Computed values

gas-phase reaction P(NMe2)2 → P(NMe2) + NMe2 | a collision-limit estimate on r2SCAN-D4//PBE0-D3(BJ) (remark: not checked against measurements) | log10 of an upper bound on the high-pressure rate constant in s⁻¹ at 200 °C -9.7 | log10 of an upper bound on the high-pressure rate constant in s⁻¹ at 300 °C -4.8 | log10 of an upper bound on the high-pressure rate constant in s⁻¹ at 400 °C -1.3
gaseous MnS⁻, septet, anion of: manganese monosulfide | ωB97M-V//ωB97X-D3(BJ) (remark: the quintet is spin-contaminated, so the true gap may differ much; a ground state's spin is unsure) | ΔE_elec (quintet minus septet) 0.02 eV
intermediate for Ga-P bond breaking in wet etching of GaP by aqueous OH⁻ (cluster model Ga(OH)2(H2O)-PH2), 3 further explicit waters, etchant at 1 mol/L, hydrolysis; at this point: with the bond broken and no new group other than water on the metal | ωB97M-V/SMD//B3LYP-D4 | partial charge on the central Ga from IAO population analysis 1.37 e | intrinsic atomic orbital (IAO) charge of the departing phosphorus -0.65 e
formation of surface-bound Ta(N(CH3)2)3 and N(CH3)2 fragments from adsorbed Ta(N(CH3)2)4 on the (10-12) face of TaSi2 terminated by Si atoms | optB88-vdW//rev-vdW-DF2 (remark: the same calculation in rev-vdW-DF2 missed its lab check) | E_a from the adsorbed reactant 0.56 eV
polar orthorhombic (Pca21) ZrO2 with Ga on 3.12% of the cation sites and F on 1.56% of the anion sites, stress-free, one quasi-random Zr31GaO63F cell, uniform polarization reversal with oxygen crossing the cation planes, through Pbcm | HSE06 on r2SCAN+rVV10 geometries | computed band gap (at the transition state) 5.49 eV
Cl diffusion along the coincidence interface of Mo(110) with Ti-terminated TiN(111), matched at 14:13 surface cells, rotated by 0.8°, TiN strained by 0.2% and -2.7% | r²SCAN (remark: this method missed its lab check; an idealized interface) | total activation energy for diffusion along [-111] 2.64 eV | total activation energy for diffusion along [1-12] 2.64 eV | change in diffusion activation energy from bulk to boundary (direction of lowest activation energy) -0.43 eV | Q_gb − Q_v + E_seg (minimum over directions, E_seg < 0 for segregation) -2.06 eV
F-doped silicon oxide (SiOF) with 7 at.% F (amorphous Si36F8O68 model), reaction Si-O + HCl → Si-Cl + H-O of one molecule with one Si-O bond, at one 1.62 Å bond picked as typical, with the attacked Si bonded to 4 O, and the leaving O to 2 Si at an angle of 142° to the bond | transition-state theory on r2SCAN+rVV10 (remark: not checked against measurements; the glass is a bond-switching model; may be several orders of magnitude too high; the highest of 2 saddles; no tunnelling or back reaction) | log10(k/s⁻¹) at 25 °C, with the molecule already next to the bond -22.9 | reaction rate per bond at 25 °C in equilibrium with a gas reservoir at 1 bar (log10 of the value in s⁻¹) -22.9
gas-phase dissociation CrCp⁻ → Cr⁻ + Cp | ωB97M-V//ωB97X-D3(BJ) (remark: not checked against measurements) | dissociation energy at 0 K 2.74 eV
fluorinated (-111) face of monoclinic-phase HfO2 carrying 18.3 fluorine atoms per square nanometer, surface O atom (bonded to 3 Hf; 3.3 Å below the adsorbate-free surface's top heavy atom; one of 2 alike) beside intact adsorbed Hf(NMe2)4, coverage 0.76 per nm² | r2SCAN ΔSCF on r2SCAN+rVV10 geometries (remark: its lab check passed, but had no case like this; the surface is metastable, as it has a lower form; a bond of the surface opens) | E_B(O 1s) (adsorbate-free surface E_vac = 0, calibrated to one experimental line) 537.50 eV | XPS chemical shift of O 1s from the substrate component -0.34 eV | initial-state component of the O 1s binding energy shift with respect to the substrate line -0.35 eV | final-state contribution to the O 1s core-level shift relative to the substrate peak 0.01 eV
gaseous borazine | binary-encounter-Bethe (BEB) theory on Hartree-Fock orbitals with an ωB97M-V threshold (remark: not checked against measurements) | total electron ionization cross section at 12 eV 0.361 Å² | total electron ionization cross section at 15 eV 1.38 Å² | total electron ionization cross section at 20 eV 3.82 Å² | total electron ionization cross section at 30 eV 7.79 Å² | total electron ionization cross section at 50 eV 11.2 Å² | total electron ionization cross section at 70 eV 12.0 Å²
gaseous triphenylbismuth (BiPh3), C atom (bonded to 2 C and Bi; one of 3 alike), isolated molecule | RPBE ΔSCF on r2SCAN+rVV10 geometries (remark: its lab check passed, but lacked some of these elements) | C 1s core-electron binding energy (CEBE) relative to vacuum after calibration to a single measured line 289.13 eV | carbon 1s core-electron binding energy shift (ΔCEBE) from C bonded to 4 H in gaseous CH4 -1.71 eV
Al1 N1, Al-site Zr | DD-RSH-CAM (remark: less sure for a partly filled d or f shell; this method missed its lab check) | (+/0) thermodynamic transition level above the valence band edge 5.20 eV | (+/0) thermodynamic transition level below the conduction band edge 1.20 eV | (0/−) thermodynamic transition level above the valence band edge 5.85 eV | (0/−) thermodynamic transition level below the conduction band edge 0.55 eV